DFT-r2SCAN predicts that Ba-site Pd in tetragonal perovskite TiBaO₃ (remark: the perfect host is probably unstable at 0 K) has a net atomic charge of Pd from Bader analysis, defect charge state +2 of 1.39 e, a net atomic charge of Pd from Bader analysis, defect charge state +1 of 1.13 e, a net atomic charge of Pd from Bader analysis, defect charge state 0 of 0.83 e, a net atomic charge of Pd from Bader analysis, defect charge state -1 of 0.65 e and a net atomic charge of Pd from Bader analysis, defect charge state -2 of 0.28 e. r2SCAN+rVV10 predicts that Pd on Pb's site in galena (PbS) (Fm-3m) has a net atomic charge of Pd from Bader analysis, defect charge state 0 of 0.44 e and a net atomic charge of Pd from Bader analysis, defect charge state -2 of -0.02 e. DFT-r2SCAN gives Sc-site Pd in ordered Sc₀.₁₂₅Al₀.₈₇₅N (Cm) (an ordered alloy) a net atomic charge of Pd from Bader analysis, defect charge state +3 of 1.07 e, a net atomic charge of Pd from Bader analysis, defect charge state +2 of 0.98 e, a net atomic charge of Pd from Bader analysis, defect charge state +1 of 0.86 e, a net atomic charge of Pd from Bader analysis, defect charge state 0 of 0.73 e, a net atomic charge of Pd from Bader analysis, defect charge state -1 of 0.53 e and a net atomic charge of Pd from Bader analysis, defect charge state -2 of 0.14 e. DFT-r2SCAN predicts that interstitial Pd in ordered In₀.₂₅Al₀.₇₅P (P4̄3m) (an ordered alloy) has a net atomic charge of Pd from Bader analysis, defect charge state +1 of -0.29 e and a net atomic charge of Pd from Bader analysis, defect charge state 0 of -0.39 e.